Calculated properties

[detailed balance with unit sticking on r2SCAN+rVV10//rev-vdW-DF2] Rh(MeCp)(chd) adsorbed on Rh(211), chd: 1,3-cyclohexadiene (remark: the same calculation in rev-vdW-DF2 missed its lab check on binding energies; the slab's lower magnetic state isn't used): lg(k_des/s⁻¹) at T = 200 °C = -20.9, lg(k_des/s⁻¹) at T = 300 °C = -14.0, lg(k_des/s⁻¹) at T = 400 °C = -9.1
[detailed balance with unit sticking on optB88-vdW//rev-vdW-DF2] CH3Cl adsorbed on the Si-terminated (112) surface of tetragonal MoSi2 (remark: the same calculation in rev-vdW-DF2 missed its lab check on binding energies): lg(k_des/s⁻¹) at T = 200 °C = 10.7, lg(k_des/s⁻¹) at T = 300 °C = 11.2, lg(k_des/s⁻¹) at T = 400 °C = 11.6
[detailed balance with unit sticking on rev-vdW-DF2] SiHI3* on TiSi2(131) (C54 phase, Si/Ti termination, cell with a < b < c) (remark: this method missed its lab check on binding energies; an adsorbate has partly split; some starts fell apart, so it may be short-lived): lg(k_des/s⁻¹) at T = 200 °C = -10.6, lg(k_des/s⁻¹) at T = 300 °C = -5.9, lg(k_des/s⁻¹) at T = 400 °C = -2.6
[detailed balance with unit sticking on optB88-vdW//rev-vdW-DF2] SiH2F2 on Si-terminated CoSi2(111) (remark: the same calculation in rev-vdW-DF2 missed its lab check on binding energies): lg(k_des/s⁻¹) at T = 200 °C = 12.6, lg(k_des/s⁻¹) at T = 300 °C = 12.9, lg(k_des/s⁻¹) at T = 400 °C = 13.1